Computed values

Within HISS, a C dangling bond (backed by three Si, a C adatom on the hollow site) near the interface of SiO2 on the polar faces of 4H-SiC (model 3) (0.4 Å into the amorphous SiO2 from interface 1, the Si face, (0001), of 4H-SiC against SiO2) (remark: one site in one model; shallow levels aren't counted) is found to have a stable charge with the Fermi level at the VBM of 4H-SiC of 1 e and a stable charge with the Fermi level at the CBM of 4H-SiC of -1 e.